Computed values

monoclinic (P21/c) HfO2 with Ba on 3.12% of the cation sites and compensating vacancies on 1.56% of the O sites, clamped to the polar phase's (001) plane at -2% biaxial strain, in its own lowest orientation, one quasi-random Hf31BaO63 cell by r2SCAN+rVV10 => Ba effective coordination number 5.8, average bond length of Ba 2.531 angstrom, Hf effective coordination number 6.6, average bond length of Hf 2.106 angstrom, O effective coordination number 3.3, average bond length of O 2.107 angstrom
Ba-doped polar orthorhombic ZrO2 (Pca2₁) with Ba on 3.12% of cation sites and charge-compensating vacancies on 1.56% of O sites, film orientation (001), 0% biaxial strain, Zr31BaO63 simulation cell, one quasi-random structure by r2SCAN+rVV10 => Ba effective coordination number 7.0, average bond length of Ba 2.600 angstrom, Zr effective coordination number 6.6, average bond length of Zr 2.144 angstrom, O effective coordination number 3.3, average bond length of O 2.143 angstrom